[PBEsol on HSE06 geometries] wurtzite gallium nitride, Ge_{Ga}–Li_{Ga} complex, charge 0, spin 1/2, about Cs symmetry, nucleus: Ga with 4 N at 1.93 to 1.95 Å, 1.94 Å from the atom with the most spin (remark: the isotropic part lacks core polarization): gallium-69 contact hyperfine constant = -68.9 MHz, axial hyperfine coupling constant b of ⁶⁹Ga (with A∥ = a + 2b) = -1.70 MHz
[HSE] β-Ga2O3 (space group C2/m), Si on Ga's site next to Zn on Ga's site, charge +1, spin 1/2, on the Ga site with 4 O at a mean 1.84 Å and the Ga site with 4 O at a mean 1.84 Å, about C1 symmetry, nucleus: Ga with 4 O at 1.81 to 1.91 Å, 1.91 Å from the atom with the most spin (remark: the isotropic part lacks core polarization): gallium-69 contact hyperfine constant = -66.8 MHz, axial hyperfine coupling constant b of ⁶⁹Ga (with A∥ = a + 2b) = -0.98 MHz